Within PBEsol+SOC, Co₂RhFe₃ in P4/mmm is found to have a net spin moment of 2.15 μ_B/atom.
Ti3WRu2 in P4/mmm was studied in HSE06 (remark: doubtful: it includes the strain energy of another functional's geometry), where its formation enthalpy equals -0.62 eV/atom.
Within optPBE-vdW, ordered Hf₀.₅Zr₀.₅SnS₄ in C2/m is found to have a calculated maximum gap around the Fermi energy of 0.310 eV and a calculated gap between the highest occupied and lowest unoccupied levels of 0.310 eV.
Within HSE06@PBE, a (100) slab of CdZn₂O₃ in Cmc2₁ (10.1 Å thin film) is found to have a calculated bandgap energy of 2.36 eV.
Zn₂AgPt₃ in P4/mmm was studied in v2-sregTM, where its density of states within about 0.4 eV of the Fermi energy equals 0.297 states/eV per atom.
Within r²SCAN, a neutral Ir vacancy (V_Ir) in Ga₄Rh₂IrSr in R3̄m (32-atom simulation cell, with respect to the elemental phases) is found to have an energy of formation of 0.60 eV.
A two-dimensional structure of SnMgSi₂O₆ in R3 (2-layer) was studied in HSE06+D3, where its cleavage energy equals 0.30 J/m^2.
Within PBEsol+DMFT, a neutral Mn vacancy in MnTe2 in Cmcm (24-atom cell) is found to have a largest long-lived d-shell local moment in the paramagnetic state of 3.394 Bohr magnetons and a largest instantaneous d-shell magnetic moment of 3.576 Bohr magnetons.
Within WC, CoTi₃Zr₃Se₂ in P6̄2m is found to have a density of states within about 0.4 eV of the Fermi energy of 0.858 states/eV per atom.
A (100) slab of CuLaS₂ in Pnma (21.5 Å thin film) was studied in PBEsol, where its electron affinity χ equals 3.43 eV.
Within r²SCAN, a neutral Ag vacancy (V_Ag) in AgBa₆N in R3̄ (32-atom supercell) is found to have a density of states within about 0.4 eV of the Fermi energy of 1.130 states/eV per atom.
Within r²SCAN, ordered Sn₀.₅Ge₀.₂₅Si₀.₂₅ in Pm is found to have an a-axis length of 7.437 Å, a lattice parameter b of 4.289 Å and a length of lattice vector c of 10.52 Å.
Within TM, Bi at the Sc position (Bi_Sc) in ScYO₂ in R3̄m (1-in-7 replacement) (remark: doubtful) is found to have a net magnetic moment of the simulation cell (spin only) of 0.287 Bohr magnetons and a maximum site-projected spin moment of 0.026 Bohr magnetons.
AgZn4 in C2/m was studied in r2SCAN+D4, where its density of states within about 0.2 eV of the Fermi energy equals 0.256 states/eV per atom.
A neutral As vacancy (V_As) (site 1 of 4) in ordered AlP₀.₅As₀.₅ in R3m (48-atom simulation cell, with respect to the elemental phases) was studied in r²SCAN, where its energy of formation equals 4.46 eV.
Within HSE06, a (010) slab of scandium orthovanadate in P2/c (5.2 Å thin film) is found to have an electron affinity χ of 4.30 eV.
Sr substituting for Ca (next to 6 Au and 2 Pd) in Ca6PdAu5 in C2/m (1 in 18) was studied in PBEsol, where its substitutional energy equals 0.25 eV.
A two-dimensional structure of dithallium oxide in R3̄m (layer count 1) was studied in r2SCAN+rVV10, where its me* equals 0.15 mₑ.
Within HSE06, Ag at the Zn position (Ag_Zn) in Zn₆TaTi₂ in P6/mmm (1-in-18 replacement) is found to have a substitutional energy of 0.85 eV.
A neutral Ag-on-Pd antisite (Ag_Pd) in L11 AgPd in R3̄m (Pd-rich limit, 32-atom supercell) was studied in r²SCAN, where its energy of formation equals 0.19 eV.
Within PET-OMat-S (machine-learned potential), Au₂Sc₃Mg in P4/mmm (remark: without LO-TO splitting) is found to have an ω_max(Γ) of 258 cm-1.
Within rMS-RPBEl, a neutral Cl vacancy (site 1 of 3) in TiCl3 in C2/c (32-atom cell, Ti-rich) (remark: doubtful: it includes the strain energy of another functional's geometry) is found to have an energy of formation of 0.35 eV.
SnTiSr₂O₆ in Fm3̄m was studied in AM05 (remark: doubtful: the cell and its end members may not have kept one structure), where its ΔE_mix vs. Pm3̄m SrTiO₃ and Pm3̄m SrSnO₃ equals -6.296 meV/atom.
Within r2SCAN+D3(BJ), VNbO₅ in P2₁/m is found to have a volume per atom of 11.9 Å³ per atom.
A neutral H interstitial in Sr2Rh3PdGe4 in P-4m2 (30-atom cell, from the pure elements) was studied in r2SCAN+SOC (remark: doubtful: it includes the strain energy of another functional's geometry), where its energy of formation equals 0.22 eV.
Within r2SCAN+rVV10, the (100) surface of BeZnSe2 in Pmn21 (9.5 Å film) (remark: doubtful: it includes the strain energy of another functional's geometry) is found to have a surface energy per unit area of 0.59 J/m^2.
MoVP₂ in P3̄m1 was studied in PET-MAD-S 1.6 (machine-learned potential) (remark: without LO-TO splitting), where its ω_max(Γ) equals 439 cm-1.
Within r²SCAN, ordered Hg₀.₂Zn₀.₈S₀.₄Te₀.₆ in Cm is found to have a formation enthalpy of -0.58 eV/atom.
A (112̄0) slab of SrGeTeO₆ in P312 (7.6 Å thin film) was studied in HSE12s, where its calculated smallest direct gap equals 3.775 eV.
A neutral Ge vacancy (V_Ge) (site 1 of 3) in ordered Sn₀.₀₆₂₅Ge₀.₁₈₇₅Si₀.₇₅ in P1 (48-atom supercell) was studied in PBEsol, where its average nearest-neighbor outward relaxation at the defect site equals -0.386 Å and its greatest distance moved by any host atom equals 0.651 Å.
Within mBEEF, ordered CaY₂Al₀.₅Ga₀.₅O in I4/mmm is found to have a density of states within about 0.4 eV of the Fermi energy of 0.431 states/eV per atom and a ΔE_mix vs. P4/mmm CaY₂AlO and P4/mmm CaY₂GaO of 0.096 meV/atom.
Within EAM (force field), Zr3TiPd12 in P-3m1 is found to have a volume per atom of 16.8 Å³ per atom.